Calculated properties

DFT-PBEsol run on InSiTe3, sheet, -1.5% biaxial strain in its plane finished: computed minimum direct band gap = 0.879 eV
DFT (r2SCAN) run on VZrO4 (space group P2/c), alternating spin-up and spin-down (001) planes finished: volume = 10.4 A^3/atom
DFT (r2SCAN) run on MgLi2SiS4 (space group P1) finished: ΔHf = -1.25 eV/atom
DFT (r2SCAN) run on VO2 (space group Fm-3m) finished: near-Fermi-level density of states (DOS, window half-width ≈ 0.2 eV) = 0.636 states/eV per atom, mean Fermi speed = 1.473 10⁵ m/s, spin polarisation near the Fermi level = 100 %, Hill shear modulus = 96.08 GPa, Young's modulus E in the Hill approximation = 258.1 GPa, C11 = 502.0 GPa
v2-sregTM run on Zn3Hg2S4Se (space group I-4m2) finished: electron band mass = 0.09 m_e
DFT-PBEsol run on GaCo3C (space group Pm-3m) finished: Hill shear modulus = 116.4 GPa, Young's modulus E in the Hill approximation = 303.4 GPa, C11 = 488.6 GPa, C12 = 140.3 GPa, C44 = 88.47 GPa, VRH Poisson's ratio = 0.303
DFT-PBEsol run on InZnCuSe3 (space group Cm) finished: computed band gap = 0.00 eV
DFT (r2SCAN) run on CrIn (space group Fd-3m) finished: theoretical density = 7.249 g/cc, ⟨dNN⟩ = 2.917 Å, a-axis lattice constant = 6.736 Å, ⟨dNN⟩ (In site, 8-fold coordination) = 2.917 Å
rVV10 run on Mo3Nb2Se10 (space group Cm), biaxial ε∥ = -1.2%, (001) plane finished: near-Fermi-level density of states (DOS, window half-width ≈ 0.4 eV) = 0.348 states/eV per atom, strain energy Es = 2.259 meV atom⁻¹, mean biaxial stress (tension positive) = -1.438 GPa
HSE06+D3 run on C4H8N2S3 (space group P21), at 3 GPa finished: computed band gap = 2.24 eV
PET-OMAD-S+D3(BJ) (machine-learned potential) run on C16H11IO (space group P1) finished: volume = 10.3 A^3/atom
DFT (LDA) run on beta-Si3N4 (space group P63/m), -2.4% uniaxial strain along [0001] finished: direction-averaged hole mass mh (harmonic mean) = 1.047 m_e
hybrid DFT (HSE06) run on Sr2GaP2O8F2 (space group P21/c), +0.75% biaxial strain in the (001) plane finished: volume = 13.0 A^3/atom
DFT (LDA) run on Al5CuAg2 (space group Cmmm), biaxial ε∥ = -1.5%, (010) plane finished: computed band gap = 0.00 eV
DFT (LDA) run on CuRhF6 (space group Cm) (remark: doubtful: it includes the strain energy of another functional's geometry) finished: relative energy taking the C2/m atomic ordering with 100% unlike-species pairs as zero = 22.58 meV atom⁻¹
PET-OMat-S (machine-learned potential) run on Sr2CoPd3Ge4 (space group P-4m2) finished: lowest zone-centre optic mode frequency (negative when imaginary) = 61.59 cm-1